HSE06 ΔSCF on r2SCAN+rVV10 geometries run on α-cristobalite SiO2(101) with 4.9 Si-CH3 per nm², surface Si atom (bonded to 3 O, and to F of the adsorbate; 2.3 Å below the adsorbate-free surface's top heavy atom) beside reacted XeF2 (split into CH3FXe (with CH3 from the slab, with no bond to the surface) and F (on Si)), coverage 0.61 per nm² (remark: its lab check passed, but had no case like this; other products may be lower) finished: binding energy Eb of the silicon 2p3/2 level with respect to the vacuum level of the surface without adsorbates (calibrated to one measured line) = 108.20 eV, silicon 2p3/2 core-electron binding energy shift (ΔCEBE) from the same level in the substrate = 0.74 eV